Calculated properties

HSE06 ΔSCF on r2SCAN+rVV10 geometries run on Al₂O₃ (amorphous, bare surface), C atom (in C2H6Al; bonded to 3 H and Al, and to Al of the surface) of reacted AlMe3 (split into C2H6Al (on Al and O) and CH3 (on Al)), adsorbate coverage of 0.90 per nm² (remark: not checked against measurements; one small patch, and a learned potential made the glass; other products may be lower) finished: C 1s CLS (reference: C bonded to 3 H and Al in TMAl gas) = 1.17 eV